| Crystal | Symmetry | Case | Functional | Remark | Result |
|---|---|---|---|---|---|
| ZnAgSr₂ | No. 38 | - | rev-vdW-DF2 | - | wavenumber of the lowest-lying optical phonon at the Brillouin zone centre (negative if imaginary) 79.92 cm^-1 |
| CoW₂Ta₃ | No. 123 | cell parameters taken from Ta₃W₂Mo | GGA-PBEsol | - | wavenumber of the lowest-lying optical phonon at the Brillouin zone centre (negative if imaginary) 65.05 cm^-1 |
| ilmenite-type zinc tin trioxide | No. 148 | uniaxial strain ∥ [0001]: +2.4% | rigid-ion Morse (force field) | - | wavenumber of the lowest-lying optical phonon at the Brillouin zone centre (negative if imaginary) 118.8 cm^-1 |
| Ti₆O | No. 162 | +2% strain along [11-20], no Poisson relaxation | CHGNet 0.3.0 (machine-learned potential) | - | wavenumber of the lowest-lying optical phonon at the Brillouin zone centre (negative if imaginary) -139.5 cm^-1 |
| Al₂Y₆O | No. 225 | - | SevenNet-l3i5 (machine-learned potential) | - | wavenumber of the lowest-lying optical phonon at the Brillouin zone centre (negative if imaginary) -75.10 cm^-1 |
| Na₂KAs | No. 225 | - | PET-OMat-S (machine-learned potential) | - | wavenumber of the lowest-lying optical phonon at the Brillouin zone centre (negative if imaginary) 87.55 cm^-1 |
| Ga₂Se₂Te | No. 166 | (0001) plane strained biaxially by +1%, remaining dimensions unchanged | rVV10 | - | wavenumber of the lowest-lying optical phonon at the Brillouin zone centre (negative if imaginary) -53.25 cm^-1 |
| TiGeO4 | Pmn21 | - | GGA-PBEsol | - | wavenumber of the lowest-lying optical phonon at the Brillouin zone centre (negative if imaginary) 98.49 cm^-1 |
| phosphorus(V) fluoride | No. 194 | 0.5 GPa | rVV10 | - | wavenumber of the lowest-lying optical phonon at the Brillouin zone centre (negative if imaginary) 39.27 cm^-1 |
| strontium aluminum niobate | No. 225 | - | GGA-PBEsol | doubtful: two programs disagree under PBEsol | wavenumber of the lowest-lying optical phonon at the Brillouin zone centre (negative if imaginary) -47.85 cm^-1 |
| Al₅P₃BiSb | No. 160 | +3.6% shear deformation between [1-100] and [0001] | PET-MAD-S 1.6 (machine-learned potential) | - | wavenumber of the lowest-lying optical phonon at the Brillouin zone centre (negative if imaginary) 33.64 cm^-1 |
| Na2Se | P-3m1 | - | vdW-DF-cx | - | wavenumber of the lowest-lying optical phonon at the Brillouin zone centre (negative if imaginary) 70.96 cm^-1 |
| Heusler Fe₂MnSi | - | uniaxial strain ∥ [001]: +0.75% | PET-OMat-S (machine-learned potential) | - | wavenumber of the lowest-lying optical phonon at the Brillouin zone centre (negative if imaginary) 264.8 cm^-1 |
| ordered AuInTe₀.₅Se₁.₅ | No. 5 | - | GGA-PBEsol | - | wavenumber of the lowest-lying optical phonon at the Brillouin zone centre (negative if imaginary) 22.24 cm^-1 |
| Pt₂MgSi₂ | No. 12 | - | HSE06 hybrid DFT | - | wavenumber of the lowest-lying optical phonon at the Brillouin zone centre (negative if imaginary) 102.8 cm^-1 |
| CuC₂P₃ | No. 63 | - | r²SCAN+D3(BJ) | - | wavenumber of the lowest-lying optical phonon at the Brillouin zone centre (negative if imaginary) -27.37 cm^-1 |
| Fe₂LaC₂ | No. 139 | biaxially strained by +4.5% in the (001) plane | r2SCAN meta-GGA | - | wavenumber of the lowest-lying optical phonon at the Brillouin zone centre (negative if imaginary) 93.94 cm^-1 |
| 2H-copper(I) aluminate | - | biaxially strained by +1.6% in the (10-10) plane | r2SCAN meta-GGA | - | wavenumber of the lowest-lying optical phonon at the Brillouin zone centre (negative if imaginary) 83.78 cm^-1 |
| IrAgCu2 | P4/mmm | at 10 GPa | HISS | - | wavenumber of the lowest-lying optical phonon at the Brillouin zone centre (negative if imaginary) 97.10 cm^-1 |
| laitakarite (Bi₄Se₃) | - | -4.5% strain along [1-100], no Poisson relaxation | MACE-MPA-0+D3(BJ) (machine-learned potential) | - | wavenumber of the lowest-lying optical phonon at the Brillouin zone centre (negative if imaginary) 36.56 cm^-1 |
| Sc4TiVPd6 | C2/m | - | r2SCAN meta-GGA | doubtful | wavenumber of the lowest-lying optical phonon at the Brillouin zone centre (negative if imaginary) -37.33 cm^-1 |
| VNO₂F₆ | No. 65 | 2 GPa | optPBE-vdW | - | wavenumber of the lowest-lying optical phonon at the Brillouin zone centre (negative if imaginary) 12.01 cm^-1 |
| ordered Hf₀.₅Ti₂.₅MoGa₂ | No. 12 | biaxially strained by +1.6% in the (001) plane | r2SCAN meta-GGA | - | wavenumber of the lowest-lying optical phonon at the Brillouin zone centre (negative if imaginary) 84.47 cm^-1 |
| AlAgCsFrCl₆ | No. 216 | - | r2SCAN meta-GGA | - | wavenumber of the lowest-lying optical phonon at the Brillouin zone centre (negative if imaginary) 50.24 cm^-1; mean high-frequency relative permittivity 3.187; orientationally averaged refractive index in the long-wavelength limit 1.785; birefringence Δn (n_e − n_o) 0.000 |